Calculations on BaZn<sub>3</sub>O<sub>4</sub> [P3<sub>1</sub>21, #152] with r²SCAN+rVV10 yield a density of 6.01 g/cm³, an energy above competing phases of 35 meV/atom and a cohesive energy of 4.29 eV/atom. With r2SCAN meta-GGA, we obtain for NdTaO<sub>4</sub> [P2<sub>1</sub>, #4] a density of 8.07 g/cm³. With r2SCAN meta-GGA, we obtain for W2ReRh3 [P21/m] a density of 16.56 g/cm³, an energy above competing phases of 22 meV/atom, a cohesive energy of 6.83 eV/atom and a states at Fermi level of 0.54 per eV per atom. With r²SCAN+rVV10, we obtain for Tb<sub>6</sub>YTe<sub>8</sub> [Fm-3m, #225] a density of 7.45 g/cm³, an energy above competing phases of 10 meV/atom and a states at Fermi level of 0.38 per eV per atom. With r2SCAN meta-GGA, we obtain for BaSr<sub>2</sub>TiO<sub>5</sub> [I4/mcm, #140] (treated as non-magnetic) a density of 5.12 g/cm³ and a cohesive energy of 5.95 eV/atom. With r2SCAN meta-GGA, we obtain for HfIrAs [P-62m, #189] a density of 15.00 g/cm³, an energy above competing phases of 196 meV/atom, a cohesive energy of 6.26 eV/atom and a states at Fermi level of 0.54 per eV per atom. Calculations on ErRh3Si2 [Imma] with r2SCAN meta-GGA yield a density of 9.47 g/cm³, an energy above competing phases of -33 meV/atom and a states at Fermi level of 0.15 per eV per atom. With r2SCAN meta-GGA, we obtain for MoTeO6 [Pc] a density of 5.49 g/cm³, an energy above competing phases of 14 meV/atom and a cohesive energy of 4.60 eV/atom. With r2SCAN meta-GGA, we obtain for CdAl<sub>6</sub>B<sub>10</sub> [P-6m2, #187] a density of 3.82 g/cm³, a cohesive energy of 4.97 eV/atom and a states at Fermi level of 0.138 per eV per atom. Calculations on Li2NiHfO4 [P4122] with r²SCAN+U yield a density of 6.77 g/cm³ and an energy above competing phases of 22 meV/atom. With r²SCAN+rVV10, we obtain for CNS<sub>2</sub>F<sub>5</sub> [P-1, #2] a density of 2.37 g/cm³, an energy above competing phases of 324 meV/atom and a cohesive energy of 3.63 eV/atom. Calculations on CsBaSr<sub>2</sub>Ge<sub>4</sub> [Pmmn, #59] with r2SCAN meta-GGA yield a density of 4.71 g/cm³, an energy above competing phases of 40 meV/atom, a cohesive energy of 3.31 eV/atom and a states at Fermi level of 0.30 per eV per atom. Measurements on MnAs (phase not stated) find a density of 6.18 g/cm³ (hexagonal). With r2SCAN meta-GGA, we obtain for MnAs [P63/mmc] a density of 6.04 g/cm³, an energy above competing phases of 34 meV/atom, a cohesive energy of 3.46 eV/atom and a states at Fermi level of 0.33 per eV per atom. Calculations on TlScSiSeS<sub>3</sub> [P2<sub>1</sub>, #4] with r2SCAN meta-GGA yield a density of 4.48 g/cm³, an energy above competing phases of 24 meV/atom and a cohesive energy of 4.36 eV/atom. With r²SCAN+rVV10, we obtain for ZnGaSbTe [Pmn2<sub>1</sub>, #31] a density of 5.63 g/cm³, an energy above competing phases of 25 meV/atom and a cohesive energy of 2.85 eV/atom. With r2SCAN meta-GGA, we obtain for La<sub>4</sub>Be<sub>63</sub>Si<sub>4</sub> [P-6, #174] a density of 2.86 g/cm³, an energy above competing phases of 67 meV/atom, a cohesive energy of 3.91 eV/atom and a states at Fermi level of 0.16 per eV per atom. Calculations on YCoSi3 [I4mm] with r2SCAN meta-GGA yield a density of 4.98 g/cm³, an energy above competing phases of 7 meV/atom, a cohesive energy of 5.19 eV/atom and a states at Fermi level of 0.28 per eV per atom. With r2SCAN meta-GGA, we obtain for CoNi2 [Cmcm] a density of 9.23 g/cm³, an energy above competing phases of 18 meV/atom, a cohesive energy of 4.68 eV/atom and a states at Fermi level of 0.91 per eV per atom. Calculations on LaIr3 [R-3m] with revTPSS yield a density of 16.37 g/cm³ and a states at Fermi level of 0.91 per eV per atom. Calculations on BaCuSi [P6<sub>3</sub>/mmc, #194] with r²SCAN+rVV10 yield a density of 5.12 g/cm³, an energy above competing phases of 75 meV/atom, a cohesive energy of 4.03 eV/atom and a states at Fermi level of 0.67 per eV per atom. With r2SCAN meta-GGA, we obtain for GeSi6C7 [R3] a density of 3.66 g/cm³, an energy above competing phases of 54 meV/atom and a cohesive energy of 6.29 eV/atom. Calculations on MgBe<sub>2</sub>N<sub>2</sub> [P-3m1, #164] with r2SCAN meta-GGA yield a density of 3.08 g/cm³, an energy above competing phases of -94 meV/atom and a cohesive energy of 4.98 eV/atom. With r2SCAN meta-GGA, we obtain for Ni<sub>35</sub>IrTe<sub>24</sub> [Pm, #6] a density of 8.43 g/cm³, an energy above competing phases of 27 meV/atom, a cohesive energy of 3.88 eV/atom and a states at Fermi level of 0.72 per eV per atom. With r2SCAN meta-GGA, we obtain for Ti<sub>3</sub>Tc<sub>3</sub>Co [Cmcm, #63] a density of 8.22 g/cm³, an energy above competing phases of 40 meV/atom, a cohesive energy of 5.82 eV/atom and a states at Fermi level of 0.54 per eV per atom. In the lab, V4O9 (orthorhombic, Pnma) shows a density of 3.77 g/cm³ (X-ray density). Calculations on V4O9 [Pbcn] with r²SCAN+U yield a density of 3.31 g/cm³ and an energy above competing phases of 7 meV/atom. Calculations on Tl<sub>2</sub>CeO<sub>3</sub> [C2/m, #12] with r2SCAN meta-GGA yield a density of 8.85 g/cm³, an energy above competing phases of 144 meV/atom and a cohesive energy of 4.82 eV/atom. With DFT (PBEsol), we obtain for Zr<sub>2</sub>Re<sub>7</sub>N<sub>14</sub> [C222<sub>1</sub>, #20] a density of 10.66 g/cm³, an energy above competing phases of -88 meV/atom and a states at Fermi level of 0.10 per eV per atom. Calculations on LaReO<sub>4</sub>(CO<sub>3</sub>) [Iba2, #45] with r²SCAN+rVV10 yield a density of 4.62 g/cm³, an energy above competing phases of 8 meV/atom and a cohesive energy of 6.29 eV/atom. With r2SCAN meta-GGA, we obtain for ZnIn(PO<sub>4</sub>)(SO<sub>4</sub>) [I-4m2, #119] a density of 4.80 g/cm³, an energy above competing phases of 94 meV/atom and a cohesive energy of 4.56 eV/atom. With r2SCAN meta-GGA, we obtain for W<sub>2</sub>ReSi [P4/nmm, #129] a density of 16.48 g/cm³, an energy above competing phases of 39 meV/atom, a cohesive energy of 7.17 eV/atom and a states at Fermi level of 0.55 per eV per atom. With r²SCAN+rVV10, we obtain for BaY<sub>2</sub>Hf<sub>4</sub>Se<sub>12</sub> [P-31m, #162] a density of 6.00 g/cm³, an energy above competing phases of 47 meV/atom and a cohesive energy of 5.47 eV/atom. With r2SCAN meta-GGA, we obtain for ZrPd<sub>6</sub>Sn [Fm-3m, #225] a density of 11.01 g/cm³, an energy above competing phases of 38 meV/atom, a cohesive energy of 4.82 eV/atom and a states at Fermi level of 0.21 per eV per atom.